Calculated properties

Task: estimate the r2SCAN result for Au4SrGe2 (space group C2/m, #12).
Answer: Fermi-level DOS including spin-orbit effects 0.20 per eV per atom

Task: estimate the r2SCAN+rVV10 result for C16H18FNO2 (space group C2).
Answer: mean Bader atomic volume of carbon 10.4 Å^3, mean Bader atomic volume of hydrogen 6.0 Å^3, mean Bader atomic volume of oxygen 17.8 Å^3, mean Bader atomic volume of nitrogen 13.4 Å^3 and mean Bader atomic volume of fluorine 16.0 Å^3

Q: What does r2SCAN give for KYTiO4 (space group Pbcm)?
A: The 3p-projected electron count per K site in the occupied bands is 6.0, the K 3p-band center vs. VBM (occupied states) is -11.83 eV, the 4d-projected electron count per Y site in the occupied bands is 1.2, the Y 4d-band center vs. VBM (occupied states) is -2.16 eV, the 3d-projected electron count per Ti site in the occupied bands is 2.0 and the Ti 3d-band center vs. VBM (occupied states) is -2.89 eV.

Task: estimate the r2SCAN+rVV10 result for BiSbOS2 (space group P4/nmm).
Answer: electron band mass 0.17 m₀

Task: estimate the r2SCAN result for IrMg2Ba (space group Cmcm, #63).
Answer: mean Bader atomic volume of barium 30.6 Å^3, mean Bader atomic volume of magnesium 12.4 Å^3 and mean Bader atomic volume of iridium 48.8 Å^3

Q: What does r2SCAN+U give for MoCaSbO6 (space group C2/c, #15)?
A: The mean Mo spin magnetic moment including the spin polarization it induces is 1 μ_B.

Task: estimate the r2SCAN result for Pt5Pd2Ni2 (space group C2/m, #12).
Answer: distance between the nearest nickel and platinum atoms 2.63 angstrom, distance between the nearest nickel and palladium atoms 2.68 angstrom and d_NN(Pt–Pt) 2.69 angstrom

Task: estimate the r2SCAN result for Ru2Y2Ge (space group C2/c, #15).
Answer: incompressibility 116 GPa